{"formula": "orthorhombic Bi₂Sn₂Pb₄O₁₃", "sg": "#44", "xc": "GGA-PBE", "electron effective mass [m_e]": 0.41}
{"formula": "tetragonal Cu₄LaLiGe₄", "sg": "#99", "xc": "MACE-MPA-0 (machine-learned potential)", "lowest optical phonon at the zone centre (negative if imaginary) [cm⁻¹]": 42.48}
{"formula": "triclinic Mn₂V₂O₃F₉", "sg": "#1", "xc": "PBE+U", "volume [Å³/atom]": 13.6}
{"formula": "tetragonal Zr₂PbBaO₆", "sg": "#123", "case": "-4.5% uniaxial strain along [110]", "xc": "revPBE", "electron effective mass [m_e]": 0.49}
{"formula": "rhombohedral MoNb₂Hf₂C₅", "sg": "#166", "case": "on the lattice of Ta2Nb2MoC5", "xc": "GGA-PBE", "calculated band gap [eV]": 0.00}
{"formula": "rhombohedral As₂SeTe₂", "sg": "#166", "xc": "PBE+D4", "remark": "doubtful: the gap is so narrow that the bands may be inverted", "hole mass (harmonic mean over directions) [m_e]": 0.119}
{"formula": "tetragonal GeO", "sg": "#129", "case": "at 0.5 GPa", "xc": "DFT-LDA", "lowest optical phonon at the zone centre (negative if imaginary) [cm⁻¹]": 132.0}
{"formula": "PbGe", "sg": "P63mc", "xc": "r²SCAN", "volume [Å³/atom]": 31.8}
{"formula": "LiCl", "sg": "P63mc", "experiment": "LiCl (NaCl type, Fm-3m): electronic permittivity = 2.7 (infrared reflectivity oscillator fit)", "xc": "GGA-PBE", "lowest optical phonon at the zone centre (negative if imaginary) [cm⁻¹]": 74.79, "mean electronic relative permittivity": 2.448}
{"formula": "tetragonal In₄YN₅", "sg": "#87", "xc": "GGA-PBEsol", "lowest optical phonon at the zone centre (negative if imaginary) [cm⁻¹]": 134.4}
{"formula": "tetragonal Ti₂LaKO₆", "sg": "#123", "xc": "revTPSS", "remark": "doubtful: it includes the strain energy of another functional's geometry", "formation energy [eV/atom]": -3.09}
{"formula": "Pb2TiSnO6", "sg": "P4/mmm", "xc": "SCAN", "hole mass (harmonic mean over directions) [m_e]": 0.523}
{"formula": "Fe3Ni5", "sg": "Pmm2", "xc": "MEAM (force field)", "remark": "without LO-TO splitting", "highest zone-center phonon [cm-1]": 299}
{"formula": "rhombohedral Zn₆MgSe₇", "sg": "#160", "xc": "GGA-PBE", "volume [Å³/atom]": 24.1}
{"formula": "orthorhombic Ni₃Sc₂C₆", "sg": "#65", "xc": "GGA-PBE", "magnetic moment [μB/atom]": 0.00}
{"formula": "ZnSe", "sg": "F-43m", "case": "on the lattice of ZnS", "experiment": "unstrained ZnSe (F-43m): shear modulus = 29.1 GPa, Young's modulus = 70.97 GPa, C44 = 44.1 GPa (298 K); unstrained ZnSe (cubic, F-43m): C11 = 85 GPa (single crystal, 298 K), C12 = 48.8 GPa (293 K)", "xc": "PET-OMAD-S (machine-learned potential)", "shear modulus (Hill average) [GPa]": 23.80, "Young's modulus (Hill average) [GPa]": 67.05, "elastic constant C11 [GPa]": 139.4, "elastic constant C12 [GPa]": 114.2, "elastic constant C44 [GPa]": 36.34}